According to TPSS, YScAgIn (F-43m) has an average DOS within approximately ±0.2 eV of the Fermi level of 0.952 states/eV per atom and an average Fermi velocity of 2.210 10⁵ m/s.